Computed values

## ScCo<sub>2</sub>SiB in I4mm
r²SCAN results
shortest Co–B bond length: 2.05 Å
shortest Si–B bond length: 2.18 Å
shortest Sc–Co bond length: 2.73 Å

## Sc<sub>3</sub>ZrS<sub>4</sub> in P2/c
r²SCAN results
CIE L*: 88
a*: -2
b* value: 16
chroma C*: 16

## iridium(III) iodide in C2/m
r2SCAN+rVV10 shifted to the HSE06 gap results
index of refraction at 589 nm almost perpendicular to the ab-plane: 2.81
RI at 589 nm (vibration direction 4° from a): 3.10
n (E ∥ b, λ = 589 nm): 3.10

## CuAgZn<sub>2</sub> in P4/mmm
r²SCAN results
energy width ΔE of the hyperbolic window: 0.00 eV
absorptive part ε<sub>2</sub> of the interband dielectric function averaged from 800 to 2500 nm: 2.0

## K<sub>4</sub>OsO<sub>4</sub> in C2/m
r²SCAN results
absolute local spin moment on Os including SOC: 0.78 Bohr magnetons

## C<sub>5</sub>H<sub>13</sub>ClN<sub>2</sub>O<sub>2</sub>S in P2<sub>1</sub>/m
r2SCAN with spin–orbit coupling results
SOC-induced valence-band spin splitting: 0.00 meV
linear spin-splitting coefficient for holes: 0.00 eV Å
conduction-band spin splitting: 0.00 meV
conduction-band spin-splitting coefficient α: 0.00 eV Å

## CaYGa2 in Amm2
r²SCAN results
average Bader charge of Ca: 1.35 e
average Bader charge of Y: 1.57 e
average Bader charge of Ga: -1.46 e

## CsRb<sub>2</sub>SrCl<sub>5</sub> in Immm
r2SCAN+rVV10 results
principal component of the electric field gradient at the cesium site: 3.09 ×10²¹ V/m²
(V<sub>xx</sub> − V<sub>yy</sub>)/V<sub>zz</sub> at the Cs site: 0.99
Cs quadrupolar coupling magnitude: 0.256 MHz
frequency of the uppermost Cs NQR line: 0.049 MHz
principal component of the electric field gradient at the rubidium site: -3.31 ×10²¹ V/m²
(V<sub>xx</sub> − V<sub>yy</sub>)/V<sub>zz</sub> at the Rb site: 0.33

## LaCuSe<sub>2</sub> in P2<sub>1</sub>/c
r²SCAN results
elastic stiffness C11: 83.1 GPa
elastic stiffness C12: 46.1 GPa
elastic stiffness C13: 42.6 GPa
elastic stiffness C22: 129 GPa
elastic stiffness C23: 42.5 GPa
elastic stiffness C33: 105 GPa

## Rh<sub>4</sub>Ir<sub>2</sub>Pt<sub>3</sub> in C2/m
r²SCAN results
CIE L*: 91
a*: -1
b* value: 3
chroma C*: 3

## Y<sub>3</sub>Mg<sub>7</sub>Pt<sub>4</sub> in C2/m
r²SCAN results
mean Y Bader volume: 17.3 Å3
mean Mg Bader volume: 8.6 Å3
mean Pt Bader volume: 44.9 Å3

## Ca<sub>3</sub>Ni<sub>2</sub> in R-3
r²SCAN results
imaginary part of the interband dielectric function at 0.5 eV: 61
imaginary part of the interband dielectric function at 0.75 eV: 44
imaginary part of the interband dielectric function at 1 eV: 31
imaginary part of the interband dielectric function at 1.25 eV: 25
imaginary part of the interband dielectric function at 1.5 eV: 19
imaginary part of the interband dielectric function at 2 eV: 14

## Ag<sub>3</sub>GeF<sub>8</sub> in C222
r²SCAN results
shortest Ge–F bond length: 1.79 Å
shortest Ag–F bond length: 2.15 Å

## Zr<sub>6</sub>GeTe<sub>2</sub> in P-62m
r²SCAN results
net spin magnetic moment including spin–orbit interaction: 0.89 μB per formula unit

## barium tetragermanate in P321
GW (G0W0 from r2SCAN) results
computed E<sub>gap</sub>: 6.16 eV

## Sr2Ni3Sn5 in Ibam
r²SCAN results
N(E<sub>F</sub>): 0.42 per eV per atom